Simulation summary

When the H–vacancy complex in iridium [Fm-3m, No. 225] (vacancies in equilibrium, under 1 bar of H2, if no compound forms) is calculated with r²SCAN (remark: not checked against measurements), the common logarithm of the equilibrium H-to-host atom ratio in solid solution at 100 °C is -25.5, the common logarithm of the equilibrium H-to-host atom ratio in solid solution at 400 °C is -15.3 and the common logarithm of the equilibrium H-to-host atom ratio in solid solution at 800 °C is -10.5.